When Y on Al's site next to a vacancy of Al in wurtzite AlN (P63mc) (net spin 3 μB at charge 0 and 2 μB at charge -1) is calculated with HISS (remark: the spin is unsure; from an extrapolated curve; such barriers missed their lab check, and real ones can be far lower), the classical capture barrier from the configuration-coordinate curves (hole capture at charge -1) is 0.95 eV.
We ran r²SCAN-D4//PBE0-D3(BJ) on the gas-phase reaction BiCl2Br → BiCl2 + Br (remark: not checked against measurements) and found that its bond dissociation enthalpy at 298 K is 256.4 kJ/mol.
When a freestanding (101)-oriented tetragonal HfO$_2$ (P42/nmc) thin film with a thickness of 6 cation layers (surface cell repeated 1 by 2, nothing adsorbed, indexed using cell edges of 3.6, 3.6 and 5.2 Å) is calculated with r²SCAN+rVV10 (remark: the same calculation in HSE06 missed its lab check; it may have no barrier to the lower form; only metastable; the k-mesh can miss a band edge), the ionisation energy (from the bulk band edge, mean of both faces) is 7.59 eV.
When gaseous BH2(NH2) (name: aminoborane) is calculated with binary-encounter-Bethe (BEB) theory on Hartree-Fock orbitals with an ωB97M-V threshold (remark: not checked against measurements), the peak total electron-impact ionization cross section is 5.07 Å² and the electron energy at the peak of the ionization cross section is 74 eV.